Computed values

HSE06 with spin–orbit coupling predicts that electron transport in ordered Ba0.5Sr0.5BiO3 (P21) has a Seebeck coefficient at 900 K and a carrier concentration of 1e+18 cm⁻³ of -524 μV/K, a Seebeck coefficient at 900 K and a carrier concentration of 1e+19 cm⁻³ of -365 μV/K, a Seebeck coefficient at 900 K and a carrier concentration of 1e+20 cm⁻³ of -199 μV/K and a Seebeck coefficient at 900 K and a carrier concentration of 1e+21 cm⁻³ of -82 μV/K.